Calculated properties

LAK gives Lu₇Pd₂Te₂ in Imm2 (r2SCAN structure, axes a < c < b) an average Fermi velocity of 2.78 ×10⁵ m/s.